Nb<sub>3</sub>B<sub>4</sub> (space group Immm) was studied in rMS-RPBEl, where its density of states within about 0.2 eV of the Fermi level equals 0.290 states/eV per atom. Within PBEsol, Li<sub>3</sub>PdGa<sub>2</sub>Al<sub>3</sub> (space group P-62m) is found to have a formation energy of -0.4 eV/atom.